Simulation summary

Calculations on the Mg2Zn3SSe4 (100) surface (space group Imm2, No. 44) (8.0 Å thick) with DFT-HSE06 yield an E_vac − E_CBM of 3.30 eV.